Computed values

[PBEsol+DMFT] MnCoPt6Ni in Fmm2: max. long-lived d moment (PM state) = 3.645 μ_B, max. instantaneous d moment = 3.804 μ_B
[PBEsol+DMFT] K2CaMnV2O8 in P-3m1: max. long-lived d moment (PM state) = 4.803 μ_B, max. instantaneous d moment = 4.824 μ_B
[PBEsol+DMFT] Mo₂CoPt₂CuAl₂ in #115, in the Ti₂CoPt₂CuAl₂ lattice: max. long-lived d moment (PM state) = 1.061 μ_B, max. instantaneous d moment = 1.900 μ_B, QP mass enhancement = 2.040
[PBEsol+DMFT] CoIn in #221: max. long-lived d moment (PM state) = 0.390 μ_B, max. instantaneous d moment = 1.420 μ_B, QP mass enhancement = 1.880
[PBEsol+DMFT] HfZrTi₆N₈ in #69: max. long-lived d moment (PM state) = 0.104 μ_B, max. instantaneous d moment = 1.443 μ_B, QP mass enhancement = 1.185
[PBEsol+DMFT] Mn₆CoNi₃ in #99: max. long-lived d moment (PM state) = 2.243 μ_B, max. instantaneous d moment = 2.838 μ_B
[PBEsol+DMFT] MnIr₄CuCd₂ in #123: max. long-lived d moment (PM state) = 3.359 μ_B, max. instantaneous d moment = 3.564 μ_B
[PBEsol+DMFT] Hf5Ru4Co in P4/mmm: max. long-lived d moment (PM state) = 0.394 μ_B, max. instantaneous d moment = 1.484 μ_B, QP mass enhancement = 1.310
[PBEsol+DMFT] SnZrMoSe₆ in #156: max. long-lived d moment (PM state) = 0.650 μ_B, max. instantaneous d moment = 2.002 μ_B, QP mass enhancement = 1.512
[PBEsol+DMFT] VAu₃ in #221: max. long-lived d moment (PM state) = 3.334 μ_B, max. instantaneous d moment = 3.487 μ_B
[PBEsol+DMFT] FeAu3Cu in C2/c: max. long-lived d moment (PM state) = 2.680 μ_B, max. instantaneous d moment = 2.810 μ_B
[PBEsol+DMFT] TiReCo₄ in #216: max. long-lived d moment (PM state) = 0.390 μ_B, max. instantaneous d moment = 1.607 μ_B, QP mass enhancement = 1.476